Simulation summary

germanium-III by PET-OMAD-S (machine-learned potential) -> speed of sound (shear waves, polycrystal) 2.428 km s⁻¹, elastic-constant Debye temperature TD 294.0 K [lab value: Ge (cubic, Fd-3m): transverse speed of sound = 3.207 km/s (0 K); Ge (diamond, Fd-3m): Debye temperature = 378 K (0 K)]